Computed values

formula, space group, system, theory, remark, result
monoclinic HfTh₂O₃I₆, Cm, -, DD-RSH-CAM+SOC, -, calculated E_gap 2.13 eV
CsRbP2F8, C2, -, DFT (r2SCAN), -, average volume per atom 19.5 Å3/atom
trigonal Cd₃MgSTe₃, P3m1, -, DFT (r2SCAN), -, average volume per atom 32.3 Å3/atom
RbLaIn2Cl6, R3, -, SevenNet-l3i5 (machine-learned potential), -, average volume per atom 40.7 Å3/atom
Hf3Pt2SSe9, P3m1, +1% uniaxial strain along [1-100], r²SCAN+rVV10, without LO-TO splitting, maximum zone-center phonon frequency (no LO-TO splitting) 304 cm⁻¹
cubic Hf-Mn-Pd-Rh compound HfMnPdRh, F4̄3m, -, hybrid DFT (HSE06), doubtful: the cell is unstable against strain in DFT, single-crystal elastic constant C11 129.5 GPa; single-crystal elastic constant C12 173.8 GPa; single-crystal elastic constant C44 68.72 GPa
orthorhombic calcium fluoride, Pnnm, -, r²SCAN+D4, -, energy difference ΔE with respect to the fluorite structure 88.34 meV per atom
tetragonal barium copper oxide (BaCu₂O₂), I4₁/amd, -, DFT (PBEsol), -, "lowest optical-branch frequency at the BZ center (negative for an imaginary mode) 46.03 cm⁻¹; orientation-averaged phonon thermal conductivity at 300 K 2.485 W/mK; κ_lat ⊥ c at 300 K 2.693 W/mK; lattice thermal conductivity κL along c at 300 K 2.069 W/mK; κl,avg (300 K, no isotope scattering) 2.495 W/mK"